Simulation summary

1. B diffusion along the Σ11 (113)[1-10] symmetric tilt grain boundary in bcc W: PBEsol (remark: the same calculation in r2SCAN missed its lab check) energy barrier for interstitial boron migration parallel to [1-10] 2.33 eV, energy barrier for interstitial boron migration parallel to [33-2] 5.56 eV
2. B diffusion in the Mo bulk: r²SCAN (remark: this method missed its lab check) migration barrier of interstitial B 1.28 eV
3. B grain-boundary diffusion in the (10-13)[1-210] symmetric tilt GB of HCP Ru: RPBE (remark: the same calculation in r2SCAN missed its lab check) energy barrier for interstitial boron migration parallel to [1-210] 2.15 eV, energy barrier for interstitial boron migration parallel to [30-3-2] 3.23 eV